{"formula": "interstitial H at the Σ11 (113)[1-10] symmetric tilt grain boundary in L12 Al3Sc", "case": "0.9 solutes per nm² of boundary", "xc": "r2SCAN", "minimum H–Al separation [angstrom]": 1.74, "minimum H–Sc separation [angstrom]": 1.86, "net atomic charge of the H solute from Bader analysis [e]": -0.87, "grain boundary expansion relative to the clean boundary, measured along the boundary normal [angstrom]": 0.02}